According to ωB97X-D3(BJ), the reactant complex of the gas-phase protolysis Cu(hfac)(cod) + CH3OH → Cu(CH3O)(cod) + Hhfac (singlet; Hhfac: hexafluoroacetylacetone (enol), cod: 1,5-cyclooctadiene, hfac: hexafluoroacetylacetonate) has a H-O distance (bond that the reaction forms) of 1.90 Å and a H-O Mayer bond order (bond that the reaction forms) of 0.03. At the ωB97X-D3(BJ) level, the reactant complex of the gas-phase protolysis Ir(acac)(cod) + HCOOH → Ir(HCOO)(cod) + Hacac (singlet; Hacac: acetylacetone (enol), acac: acetylacetonate, cod: 1,5-cyclooctadiene) shows a H-O distance (bond that the reaction forms) of 1.71 Å and a H-O Mayer bond order (bond that the reaction forms) of 0.06. According to ωB97X-D3(BJ), the gas-phase reaction Hf(CH3O)(MeCp)2(CH3) + HOSiH2OSiH2OH → Hf(OSiH2OSiH2OH)(CH3O)(MeCp)2 + CH4 (second reactant: a molecular model of a pair of neighbouring silanols; surface modeled: silica) has a H-O distance (new bond in the first product) of 0.98 Å and a H-O Mayer bond order (new bond in the first product) of 0.85.